Calculated properties

When the reaction [C5HF6O2]* + HfCl4 → Cl* + [C5HF6O2]HfCl3* at a full inhibitor layer of hexafluoroacetylacetone (enol) (bound by Hhfac + OH* → C5HO2F6* + H2O; 2.5 per nm²), less one molecule per cell, on amorphous HfO2 with 6.7 OH/nm² (1.19 nm² periodic slab, gas held at 10 Pa) is calculated with transition-state theory on optB88-vdW//r2SCAN+rVV10 (remark: not checked against measurements; a lower path may exist; from a constrained structure, not a true saddle; one patch of a glass that a learned potential made; the reference layer relaxed to a lower form; the top may be a constrained point on the way into the layer; the top of the way in, as none of the reaction's own was located; with estimated vibrations), the log10 of the rate constant of the reaction from the adsorbed state in s⁻¹ (250 °C) is 5.5.
We ran transition-state theory on rev-vdW-DF2//r2SCAN+rVV10 (no better than guessing on published processes) on the initial uptake of tricarbonyl(trimethylenemethane)ruthenium with no inhibitor on bare tetragonal W2N(001), of the β-Mo2N type versus amorphous SiO2 with 4.1 OH per nm² (precursor at 10 Pa) (remark: this method missed its lab check on sticking probabilities; first steps on ideal surfaces, not a film's selectivity; one patch of a glass that a learned potential made; the limits are for a further step that takes 1 s or no time; the reference surface relaxed to a lower form; the slab has a lower form; this approach missed its lab check on selectivity; uptake on W2N(001) may be too high) and found that its lower limit of log10 of the uptake rate on W2N(001) over that on SiO2 (250 °C) is 7.9, its lower limit of log10 of the uptake rate on W2N(001) over that on SiO2 (350 °C) is 7.5, its upper limit of log10 of the uptake rate on W2N(001) over that on SiO2 (250 °C) is 10.3 and its upper limit of log10 of the uptake rate on W2N(001) over that on SiO2 (350 °C) is 11.6.